When a 2D sheet of ordered Hf0.75Zr0.25Se2 (both in-plane lattice constants changed by +1.5%) is calculated with PBE0@PBE, the calculated smallest direct gap is 2.276 eV.